Calculations on K2NaMnO4 (Fddd) with r2SCAN+U yield a zz component of the Na electric-field-gradient tensor in its principal axis system of 0.82 ×10²¹ V/m², a (Vxx − Vyy)/Vzz at the Na site of 0.57, a Na NQCC (absolute value) of 2.06 MHz, a highest Na NQR frequency of 1.09 MHz, a zz component of the Mn electric-field-gradient tensor in its principal axis system of 0.80 ×10²¹ V/m² and a (Vxx − Vyy)/Vzz at the Mn site of 0.67.

With DFT-r2SCAN, we obtain for LiVN2 (Pna21) a mean Bader charge on lithium atoms of 0.89 e, a mean Bader charge on vanadium atoms of 2.00 e and a mean Bader charge on nitrogen atoms of -1.45 e.

Calculations on Li₈RhO₆ (R3̄) with DFT-r2SCAN yield a magnetic moment per atom of 0.00 μ_B/atom.

With r2SCAN+rVV10, we obtain for KCdI₂Br (P2₁/m) a K 3p electron count per atom (filled states) of 6.0, a band center ε_3p − E_VBM of occupied K states of -12.50 eV, a Cd 4d electron count per atom (filled states) of 10, a band center ε_4d − E_VBM of occupied Cd states of -7.54 eV, an I 5p electron count per atom (filled states) of 5.6 and a band center ε_5p − E_VBM of occupied I states of -1.20 eV.

With DFT-r2SCAN, we obtain for Ca4AgZn (P4/mmm) a zz component of the Ag electric-field-gradient tensor in its principal axis system of -1.53 ×10²¹ V/m², a (Vxx − Vyy)/Vzz at the Ag site of 0.00, a zz component of the Zn electric-field-gradient tensor in its principal axis system of 0.16 ×10²¹ V/m², a (Vxx − Vyy)/Vzz at the Zn site of 0.00, a Zn NQCC (absolute value) of 0.479 MHz and a highest Zn NQR frequency of 0.144 MHz.

With r2SCAN+rVV10, we obtain for Bi2O2BrCl (P4mm) a VB1–VB2 splitting of 0.16 eV.

With DFT-r2SCAN, we obtain for MgRhPt₂B (P4/mmm) an absorption cross section per unit volume of a small sphere in water from 400 to 700 nm of 15 μm²/μm³ and an absorption cross section per unit volume of a small sphere in water from 700 to 1350 nm of 3.1 μm²/μm³.

With DFT-r2SCAN, we obtain for HfCuP2 (P4/nmm) a zz component of the Hf electric-field-gradient tensor in its principal axis system of 1.70 ×10²¹ V/m², a (Vxx − Vyy)/Vzz at the Hf site of 0.00, a Hf NQCC (absolute value) of 139 MHz, a highest Hf NQR frequency of 29.8 MHz, a zz component of the Cu electric-field-gradient tensor in its principal axis system of 0.60 ×10²¹ V/m² and a (Vxx − Vyy)/Vzz at the Cu site of 0.00.

With r2SCAN+U shifted to the HSE06 gap, we obtain for CaFeInO4 (Cmcm) a n∞ of 1.93, an electronic dielectric constant of 3.72, a n(589 nm) of 1.99, a long-wavelength Δn of 0.136, a 589 nm birefringence of 0.151 and a V-number of 20.

With DFT-r2SCAN, we obtain for Sc5Ni2Ge (I4/mcm) a ⟨V_Bader⟩(Sc) of 13.0 Å^3, a ⟨V_Bader⟩(Ni) of 24.6 Å^3 and a ⟨V_Bader⟩(Ge) of 33.6 Å^3.

Calculations on Nb₄GeC₂As (P6̄m2) with DFT-r2SCAN yield an absorption cross section per unit volume of a small sphere in water from 400 to 700 nm of 13 μm²/μm³ and an absorption cross section per unit volume of a small sphere in water from 700 to 1350 nm of 4.0 μm²/μm³.

With r2SCAN+U, we obtain for CsBaTiF₆ (Imma) a site-projected magnetic moment of Ti of 0.71 μB.